Calculated properties

We ran r²SCAN on an In atom (bonded to 5 O; 3.99 Å from the defect) at interstitial H (charge +1; as a hydroxyl; nearest metals Zn at 2.5 Å, In at 2.6 Å, In at 2.7 Å, Zn at 2.9 Å and In at 3.1 Å) in amorphous In-Ga-Zn oxide (In:Ga:Zn = 2:1:2) (remark: not checked against measurements; a learned potential made the glass; without the cell's charged background, about 0.2 eV higher per unit of positive charge; with the core hole its sign may differ) and found that its initial-state In 1s core-level binding energy shift relative to the In average in the defect-free film is 0.19 eV and its initial-state contribution to the In 1s binding energy shift, referenced to the same atom with no defect present is -0.08 eV.
When a free-standing 0.87 nm diameter [110] nanowire of trimolybdenum silicide in Pm-3n, no. 223 (28 atoms per unit cell, composition Mo<sub>21</sub>Si<sub>7</sub>, T = 300 K, transport along the wire axis) is calculated with RPBE on rescaled r2SCAN geometries (remark: not checked against measurements), the ballistic-limit conductance (chemical potential shift Δμ = -0.2 eV) is 2.26 G₀, the ballistic-limit conductance (chemical potential shift Δμ = -0.1 eV) is 2.97 G₀, the ballistic-limit conductance (chemical potential shift Δμ = +0.1 eV) is 3.36 G₀ and the ballistic-limit conductance (chemical potential shift Δμ = +0.2 eV) is 2.40 G₀.
When the reaction Rh(EtCp)(cod)* → Rh(cyclo[CH2CH2CHCHCH2CHCHCH])(EtCp)* + H* on Rh(211) precovered with 1.1 (EtCp) per nm² (1.78 nm² cell, cod: 1,5-cyclooctadiene) is calculated with harmonic transition-state theory on RPBE//rev-vdW-DF2 (remark: may be too fast, as any rise to the separated fragments isn't counted), the log10 of the reactive sticking coefficient at 300 °C, neglecting site blocking by the layer is -24.1.
When the etch step (*Si)3CF + F(g) → (*Si)2CF2 + *Si• (F• breaking the C-Si back bond, from the C side) on monolayer-F-covered 4H-SiC(000-1), one F per top-layer C atom (periodic surface cell, 0.98 nm² in area) is calculated with r2SCAN+rVV10 (remark: a ligand bridges two atoms, which the equation doesn't show; on the hexagonally stacked one of this polytype's two terraces), the r(C–F) for the newly formed bond, product is 1.35 Å.
When Ca on Al's site next to Zr on Al's site in wurtzite AlN in P63mc (charge +1, spin 1/2, about C1 symmetry, nucleus: Al with 4 N at 1.85 to 1.90 Å, 1.9 Å from the atom with the most spin, the higher in isotropic coupling's size of 2 such) is calculated with PBEsol on HSE06 geometries, the ²⁷Al C<sub>Q</sub> is 5.21 MHz and the atomic spin population (Voronoi partitioning) is -0.002 electrons.
When the reaction O-Si(OEt)3* + H2O2 → O-Si(OEt)2(OOH)* + EtOH (co-reactant's ligand exchange; following O-H* + Si(OEt)4 → O-Si(OEt)3* + EtOH; the grafted Si is bonded to one O of the surface) on hydroxylated α-cristobalite SiO<sub>2</sub>(101) (single silanols, 4.9 OH/nm²) (simulation box cross-sectional area: 1.63 nm2) is calculated with r2SCAN+rVV10, the length of the new silicon–oxygen bond in the reaction product is 1.69 Å and the length of the new hydrogen–oxygen bond in the reaction product is 0.98 Å.
When wz-ZnO with Si and compensating vacancies on 2.08% and 2.08% of the cation lattice sites, respectively (stress-free, one Zn<sub>46</sub>SiO<sub>48</sub> SQS, homogeneous ferroelectric reversal along the path through the layered-hexagonal nonpolar reference) is calculated with LDA (remark: the same calculation in r2SCAN+rVV10 missed its lab check; real films switch at far lower fields), the intrinsic switching field from the maximum slope of the energy path, forward is 19.3 MV/cm and the E<sub>c</sub>,int from the path's maximum slope, backward direction is 19.3 MV/cm.
When an In atom (bonded to 5 O and 1 H; to 6 O without the defect; 2.40 Å from the defect) at interstitial H (charge -1; as H on metal; nearest metals In at 1.8 Å, In at 2.3 Å, In at 2.4 Å, In at 3.6 Å and In at 3.7 Å) in non-crystalline In-Zn oxide of metal composition In:Zn = 5:1 is calculated with HSE06 on r2SCAN geometries (remark: such values missed their lab check, which had only other elements; a learned potential made the glass; usually not the lowest form at this charge; includes a lasting rearrangement of the glass), the ¹¹⁵In quadrupolar coupling constant C_Q is -329 MHz.
When a C atom (bonded to 2 H and 2 C; one of 2 alike) of intact adsorbed Ru(EtCp)2 on uncovered (100) face of Si<sub>0.5</sub>Ge<sub>0.5</sub>, reconstructed into asymmetric dimers with primitive (2×2) periodicity (θ = 0.82 nm⁻²) is calculated with HSE06 ΔSCF on r2SCAN+rVV10 geometries (remark: not checked against measurements; one random arrangement of the alloy; partly dissociated, with a bond stretched by over 18%), the core-level C 1s binding-energy shift (relative to C bonded to 2 H and 2 C in gaseous Ru(EtCp)2) is -0.40 eV.
We ran DD-PBE0 on HSE06 geometries on the fluorine-chlorine pair (F<sub>O</sub>–Cl<sub>O</sub>) in corundum (aluminum oxide) (charge +1, spin 1/2, about C1 symmetry, nucleus: O with 4 Al at 1.77 to 2.20 Å, 2.2 Å from the atom with the most spin) (remark: this charge is never the stable one) and found that its ¹⁷O A<sub>iso</sub> is -138 MHz, its anisotropic part b of the ¹⁷O hyperfine interaction (A∥ = a<sub>iso</sub> + 2b) is -13.7 MHz, its e²qQ/h for ¹⁷O is -2.47 MHz and its atomic spin population (Voronoi partitioning) is 0.104 electrons.
When the zirconium-yttrium pair (Zr<sub>Hf</sub>–Y<sub>Hf</sub>) in m-hafnia (charge 0, spin 1/2, about C1 symmetry, nucleus: O with 3 Hf at 2.04 to 2.16 Å, 2.74 Å from the atom with the most spin) is calculated with HSE06, the principal component of A(¹⁷O) with the smallest absolute value is 0.15 MHz, the intermediate-magnitude principal value of the ¹⁷O hyperfine tensor is -0.22 MHz, the ¹⁷O A-tensor eigenvalue of largest magnitude is -32.7 MHz and the core spin-polarisation contribution to A<sub>iso</sub>(¹⁷O) is 9.14 MHz.
We ran r2SCAN-D4//ωB97X-D3(BJ) on the gas-phase dissociative electron attachment e⁻ + LaH(OEt)2 → La(OEt)2⁻ + H (remark: not checked against measurements) and found that its thermochemical threshold at 0 K is 2.22 eV.
We ran HSE06 + transition-state theory with a kT/h prefactor on missing O atom near the interface of amorphous Al<sub>2</sub>O<sub>3</sub> with amorphous SiO<sub>2</sub> (5.2 Å into the amorphous Al2O3 from interface 1, total charge 0, reaction: among the atoms of the O vacancy + H2, a step that breaks Al-O, Al-H, Al-H, Al-O, Al-H and Al-O and forms Al-O, Al-O, Al-O and Al-H) (remark: one path at one site in one model; a more direct path may be much lower; not checked against measurements) and found that its order of magnitude, log10(k/s⁻¹), of the forward rate with zero-point vibrational energy correction at 125 °C is 6.3 and its order of magnitude, log10(k/s⁻¹), of the forward rate with zero-point vibrational energy correction at 400 °C is 9.2.
When an N dangling bond bonded to two Si, close to the interface of Si<sub>2</sub>N<sub>2</sub>O on (001) Si (4.7 Å into the amorphous Si2N2O from interface 2, total charge 0, reaction: N• + H2 → N-H + H) is calculated with HISS (remark: one path at one site in one model; the released atom ends up bonded, not free; r2SCAN's zero-point terms may not suit the hybrids; not checked against measurements), the energy at the top of the minimum-energy path relative to the unreacted neutral dangling bond and isolated H<sub>2</sub> is 0.76 eV.
We ran optB88-vdW on rev-vdW-DF2 geometries on an ordered monolayer of the carboxylic acid C13H26O2 (R-COOH → RCOO* + ½ H2, R = dodecyl) on bare ZrN(100) (3.18 molecules per nm², 1 per cell) (remark: not checked against measurements) and found that its ΔE<sub>rxn</sub> per molecule (vs uncoated surface + gas, negative if favourable) is -4.35 eV.
When the gas-phase dissociative ionization e⁻ + TaCl5(OH2) → TaCl4(OH2) + Cl⁺ + 2 e⁻ is calculated with CCSD(T)//ωB97X-D3(BJ) (remark: not checked against measurements), the thermochemical threshold at 0 K is 16.57 eV.